Computed values

formula & system & functional & remark & mean harmonic wavenumber weighted by IR intensity [1/cm] \\
\hline
Ru(0001) (clean) & band of the antisymmetric deformation of CH3 bonded to N (mixed with the umbrella of CH3 bonded to N; the higher in wavenumber of 2 such; 2 modes per cell) at the reacting site before the step NMe2* → NMe* + CH3* (earlier: NMe2 is adsorbed alone), in-plane cell area of 1.0 nm² & rev-vdW-DF2 & such values missed their lab check in r2SCAN+rVV10 & 1443 \\